First-principles data

| Formula | Space group | System | Theory | Remark | Result |
|---|---|---|---|---|---|
| Ca2La2Ir | P4/mmm | - | mBEEF | - | theoretical band gap 0.00 eV |
| Cr3Si-type Nb3Sb | - | at 4 GPa | r2SCAN | doubtful | density of states within about 0.2 eV of the Fermi level 0.495 states/eV per atom |